Crystal; Case; Theory; Remark; Gain in integrated IR intensity per cell, taken as that of one line of matching height [km/mol]
Si(001)-(2×1) surface covered with adsorbed hydrogen; gain peak (mostly the scissor of BH2 bonded to Ge and Si) in the infrared difference spectrum (after less before, reacting groups only, field normal to the surface, 20 cm-1 line width) of the step BH3(g) + H* → BH2* + H2(g) (at a surface Ge atom next to Si), 2.4 nm² supercell; r2SCAN+rVV10; "not checked against measurements; this method's intensities are noisy on Si and Ge, and weak ones by twofold or more; the product may have lower forms"; 8.7